Mo substituting for Ru at the coincidence interface of RuAl(110) with Ta-terminated WC-type TaN(0001) (one solute atom per 1.51 nm², matched at 6:10 surface cells, rotated by 24.7°, TaN strained by 1.6% and -0.5%) was studied in r2SCAN (remark: not checked against measurements; an idealized interface, with no sites tried inside the TaN; its electronic state is unsure; the host has moments that may be an artifact; the conductor would break within itself first), where its free-surface segregation energy from a substitutional site in bulk RuAl (negative if bound) (solute on the RuAl fracture surface) equals -0.94 eV.